transition-state theory on rev-vdW-DF2//r2SCAN+rVV10 (no better than guessing on published processes) predicts that the initial uptake of bis(ethylcyclopentadienyl)ruthenium after the inhibitor aniline (100 Pa; a layer with a one-molecule gap in each cell wherever it stays) on bare Ru(0001) versus AlN(0001), with NH2 on three in four of the top Al atoms and NH3 on the rest (precursor at 10 Pa) (remark: this method missed its lab check on sticking probabilities; first steps on ideal surfaces, not a film's selectivity; this approach missed its lab check on selectivity; uptake on AlN may be too low; uptake on Ru(0001) may be too high) has a log10 uptake rate on Ru(0001) minus log10 uptake rate on AlN at 150 °C of 37.0, a log10 uptake rate on Ru(0001) minus log10 uptake rate on AlN at 250 °C of 30.8 and a log10 uptake rate on Ru(0001) minus log10 uptake rate on AlN at 350 °C of 26.5.